Simulation summary

DFT (r2SCAN) gives an O atom (bonded to 1 Ga and 2 Zn; to 2 Ga and 2 Zn without the defect; 3.06 Å from the defect) at an O vacancy (charge +2; the missing O was bonded to 1 Ga and 3 Zn; nearest metals Zn at 2.1 Å, Zn at 2.6 Å, Zn at 2.7 Å, Ga at 2.9 Å and In at 3.5 Å) in InGaZnO4 in the amorphous state (remark: such values missed their lab check; a learned potential made the glass) a ¹⁷O quadrupolar coupling constant C_Q of 4.61 MHz and an EFG asymmetry parameter η of 0.71.